DFT results

amorphous Ga-Zn oxide (Ga:Zn = 1:1), Ga atom (bonded to 4 O at 1.80 to 1.87 Å) (the lower in coupling of 2 such), defect-free, quenched sample 7
functional: HSE06 on r2SCAN geometries
remark: such values missed their lab check; a learned potential made the glass
⁷¹Ga quadrupolar coupling constant C_Q: -24.8 MHz

amorphous indium gallium zinc oxide with an atomic ratio of In:Ga:Zn = 1:3:6, Ga atom (bonded to 4 O; 3.68 Å from the defect) at an O vacancy with one H 2.4 Å away (charge -1; as H on metal; the missing O was bonded to 2 In, 1 Ga and 1 Zn; the metals nearest to the vacant site are In at 1.7 Å, Ga at 1.9 Å, Zn at 2.3 Å, In at 2.6 Å and Zn at 3.4 Å)
functional: HSE06 on r2SCAN geometries
remark: such values missed their lab check; a learned potential made the glass; it may ionize in a larger cell; metals trap two of the electrons, and in HSE06 such forms are almost never as stable as charge +1
⁷¹Ga quadrupolar coupling constant C_Q: -14.9 MHz